| crystal | system | functional | remark | quadrupole coupling C_Q of ¹⁷O [MHz] |
|---|---|---|---|---|
| InGaZnO4 in the amorphous phase | O atom (bonded to 1 In, 1 Ga and 2 Zn; 2.95 Å from the defect) at an O vacancy (charge 0; the missing O was bonded to 1 Ga and 2 Zn; nearest metals Zn at 1.8 Å, Zn at 2.4 Å, Ga at 3.5 Å, Zn at 3.6 Å and Zn at 3.6 Å) | HSE06 on r²SCAN geometries | such values missed their lab check; a learned potential made the glass; it may ionize in a larger cell; includes a lasting rearrangement of the glass | -2.50 |